| Formula | Case | Method | Remark | min. N-H bond distance [angstrom] | d_max(N–H) [angstrom] | N–Cu(surf) bond length [angstrom] | Height above the topmost non-hydrogen atom of the adsorbate-free surface [angstrom] |
|---|---|---|---|---|---|---|---|
| uncovered (100) face of copper | N atom (in NH2; bonded to 2 H, and to 2 Cu of the surface) of the adsorbed product of the step NH3 → NH2* + H* (NH3 dissociates at a bond to H), coverage 0.99 per nm² | r²SCAN+rVV10 | the product may have lower forms | 1.01 | 1.02 | 1.95 | 1.6 |